Calculations on one substitutional tin atom on the molybdenum sublattice 1.2 Å below the hexagonal MoSi$_2$(10-11) surface terminated by silicon (off-site relaxation of Sn) with BEEF-vdW on rescaled rev-vdW-DF2 geometries (remark: the same calculation in rev-vdW-DF2 missed its lab check on pure metals) yield a substitution energy (Sn taken from solid α-Sn, Mo returned to solid Mo) of 1.80 eV and a segregation energy (from the like site 4.6 Å deep, negative if this site is favored) of -3.60 eV.
Calculations on an ordered monolayer of the amine C4H11N (R-NH2 → RNH2*, R = butyl) on clean Rh(111) (surface density 5.36 molecules per nm², 1 in each cell) with optB88-vdW on rev-vdW-DF2 geometries (remark: not checked against measurements) yield a reaction energy per molecule (from the uncoated surface and the gas, negative if favourable) of -1.34 eV.
Calculations on the Al interstitial (Al$_{\mathrm{i}}$) in zinc-blende ZnS (#216) (best-case growth conditions for incorporation, μ_Al = -0.28 eV with the elemental standard state as zero) with r²SCAN with HSE06 band edges (remark: a lower state may be missing; not checked against measurements) yield a formation energy with Fermi level at valence band top (charge +2) of -0.24 eV and a formation energy with Fermi level at valence band top (charge -1) of 7.86 eV.
Calculations on an H atom (of a hydroxyl; nearest O at 0.968 and 2.25 Å; its O has Zn at 1.96 Å (which has 5 O), Zn at 2.02 Å (4 O), Zn at 2.03 Å (4 O)) at interstitial H (charge +1; as a hydroxyl; nearest metals Zn at 2.5 Å, Zn at 2.6 Å, Zn at 2.6 Å, Zn at 2.7 Å and Zn at 2.9 Å) in amorphous InZnO_x (In/Zn = 1/2) with LAK on r²SCAN geometries (remark: such values missed their lab check, which had only other elements; a learned potential made the glass) yield a quadrupole coupling C_Q of ²H of 0.289 MHz and a field-gradient asymmetry η of 0.02.
With PBEsol, we obtain for a single Ni atom adsorbed on monolayer MoTe$_2$ (unreacted with the surface) (remark: the same calculation in r2SCAN+rVV10 missed its lab check; an atom lies within the surface) a binding energy against the free atom (positive if bound) of 4.58 eV.
With r²SCAN+rVV10, we obtain for the ligand transfer F* + SnCl2 → Cl* + SnFCl, which hands Cl to a top Zn atom (originally bonded to 4 F and 1 O) on fluorinated wurtzite ZnO(10-10), with 11.9 F per nm² (1.34 nm² cell) (remark: the surface is metastable, as it has a lower form) a length of the new Cl-Zn bond in the product of 2.27 Å.
With LDA, we obtain for layered hexagonal (held flat) AlN with Mg on 25% of the cation sites and Hf on 25% of the cation sites, with the dopants filling adjacent basal planes in turn (no external stress, supercell composition Al$_{24}$Mg$_{12}$Hf$_{12}$N$_{48}$) (remark: not checked against measurements) an energy relative to the wurtzite phase of -17.5 meV per formula unit.
With PBEsol on HSE06 geometries, we obtain for N on B's site in BN (F-43m) (charge +1, spin 1/2, about C3v symmetry, nucleus: N with 4 B at 1.55 to 1.57 Å, 2.4 Å from the atom with the most spin, mean of 3 alike) an isotropic ¹⁴N hyperfine coupling a of 5.58 MHz, an axial ¹⁴N hyperfine coupling b (A∥ = a + 2b) of 1.40 MHz, a quadrupole coupling eQVzz/h of ¹⁴N of -0.16 MHz and a net spin on the atom (in its Voronoi cell) of 0.023 electrons.